Calculated properties

Within r²SCAN+rVV10, a surface Ru atom (bonded to 9 Ru, and to N of the adsorbate; 0.1 Å above the adsorbate-free surface's top heavy atom; one of 2 alike) beside intact adsorbed NH2 on bare (0001)-oriented ruthenium surface (adsorption density 0.99 nm⁻²) is found to have a minimum bond distance r_min(Ru–Ru) of 2.61 Å, a longest Ru–Ru bond length of 2.73 Å and a d(Ru–N_ads) of 2.11 Å.